Computed values

| compound | symmetry | method | result |
|---|---|---|---|
| Y2Pt5Ga4 intermetallic | Fmmm | r²SCAN | per-atom electron population of the occupied Ga(4p) states 2.3; mean energy of the filled gallium 4p states measured from the Fermi level -4.03 eV |
| Pb5CdTe6 (lead cadmium telluride) | C2/m | r2SCAN+rVV10 | per-atom electron population of the occupied Pb(6s) states 1.9; normalized first moment of the occupied Pb 6s projected density of states about the VBM -7.62 eV; per-atom electron population of the occupied Pb(6p) states 1.8; per-atom electron population of the occupied Cd(4d) states 10; normalized first moment of the occupied Cd 4d projected density of states about the VBM -8.71 eV; per-atom electron population of the occupied Te(5s) states 1.8 |
| HfFeGe (hafnium iron germanide) | Pnma | r²SCAN | per-atom electron population of the occupied Ge(4p) states 3.2; mean energy of the filled germanium 4p states measured from the Fermi level -3.76 eV |
| Y8C3OSe4 | R-3m | r²SCAN | per-atom electron population of the occupied Se(4p) states 4.6; mean energy of the filled selenium 4p states measured from the Fermi level -4.38 eV |
| Ni4Y3B4C3 | I4/mmm | r²SCAN | per-atom electron population of the occupied Y(4d) states 1.9; mean energy of the filled yttrium 4d states measured from the Fermi level -3.63 eV; per-atom electron population of the occupied Ni(3d) states 8.8; mean energy of the filled nickel 3d states measured from the Fermi level -2.54 eV; per-atom electron population of the occupied B(2p) states 2.6; mean energy of the filled boron 2p states measured from the Fermi level -4.85 eV |
| AlKH4P4O14 | P-1 | r2SCAN+rVV10 | per-atom electron population of the occupied P(3p) states 1.1; normalized first moment of the occupied P 3p projected density of states about the VBM -5.45 eV; per-atom electron population of the occupied O(2p) states 5.0; normalized first moment of the occupied O 2p projected density of states about the VBM -2.88 eV |
| CuZnIrO4 | Imma | r2SCAN+U | per-atom electron population of the occupied O(2p) states 5.1; mean energy of the filled oxygen 2p states measured from the Fermi level -4.69 eV |
| C5H5AuClOP | Fdd2 | r2SCAN+rVV10 | per-atom electron population of the occupied P(3p) states 3.0; normalized first moment of the occupied P 3p projected density of states about the VBM -3.51 eV; per-atom electron population of the occupied O(2p) states 4.6; normalized first moment of the occupied O 2p projected density of states about the VBM -5.12 eV; per-atom electron population of the occupied Cl(3p) states 5.5; normalized first moment of the occupied Cl 3p projected density of states about the VBM -2.26 eV |
| Ni2Zn intermetallic | C2/m | r²SCAN | per-atom electron population of the occupied Ni(3d) states 9.0; mean energy of the filled nickel 3d states measured from the Fermi level -1.84 eV; per-atom electron population of the occupied Zn(3d) states 10; mean energy of the filled zinc 3d states measured from the Fermi level -7.46 eV |
| Hf4AuGaN2 (hafnium gold gallium nitride) | P-6m2 | r²SCAN | per-atom electron population of the occupied Hf(5d) states 2.7; mean energy of the filled hafnium 5d states measured from the Fermi level -3.10 eV; per-atom electron population of the occupied Au(5d) states 9.5; mean energy of the filled gold 5d states measured from the Fermi level -4.90 eV; per-atom electron population of the occupied Ga(4s) states 1.1; mean energy of the filled gallium 4s states measured from the Fermi level -6.37 eV |
| Ca2Ir4GaGe3 (calcium iridium gallium germanide) | P-4m2 | r²SCAN | per-atom electron population of the occupied Ir(5d) states 8.2; mean energy of the filled iridium 5d states measured from the Fermi level -2.98 eV; per-atom electron population of the occupied Ga(4s) states 1.2; mean energy of the filled gallium 4s states measured from the Fermi level -7.07 eV; per-atom electron population of the occupied Ga(4p) states 2.2; mean energy of the filled gallium 4p states measured from the Fermi level -4.03 eV |
| Ce2SrPN5 | I4/mcm | r²SCAN | per-atom electron population of the occupied N(2p) states 4.1; normalized first moment of the occupied N 2p projected density of states about the VBM -2.69 eV |
| SrZnP | Pnma | r²SCAN | per-atom electron population of the occupied Zn(3d) states 10; mean energy of the filled zinc 3d states measured from the Fermi level -6.97 eV; per-atom electron population of the occupied P(3p) states 4.8; mean energy of the filled phosphorus 3p states measured from the Fermi level -1.80 eV |
| Rb2PbPu3O12 | P-1 | r2SCAN+U | per-atom electron population of the occupied Pu(6d) states 1.6; normalized first moment of the occupied Pu 6d projected density of states about the VBM -3.59 eV; per-atom electron population of the occupied Pu(5f) states 4.8; normalized first moment of the occupied Pu 5f projected density of states about the VBM -2.00 eV; per-atom electron population of the occupied O(2p) states 4.5; normalized first moment of the occupied O 2p projected density of states about the VBM -2.43 eV |
| Ca6PdSb2 (calcium palladium antimonide) | P-62m | r2SCAN+rVV10 | per-atom electron population of the occupied Pd(4d) states 9.7; mean energy of the filled palladium 4d states measured from the Fermi level -2.79 eV; per-atom electron population of the occupied Sb(5s) states 1.8; mean energy of the filled antimony 5s states measured from the Fermi level -9.38 eV; per-atom electron population of the occupied Sb(5p) states 5.0; mean energy of the filled antimony 5p states measured from the Fermi level -2.53 eV |
| LaNi2Ir intermetallic | R3m | r²SCAN | per-atom electron population of the occupied Ir(5d) states 8.0; mean energy of the filled iridium 5d states measured from the Fermi level -3.24 eV |